DFT results

Task: estimate the PBEsol result for randomly placed Al vacancies in Al2Sc (space group Fd-3m) (5.9 per 100 lattice sites, or 9% of the Al sites).
Answer: typical distance from Sc to the nearest Sc 3.18 Å, typical distance from Sc to the nearest Al 3.03 Å and typical distance from Al to the nearest Al 2.63 Å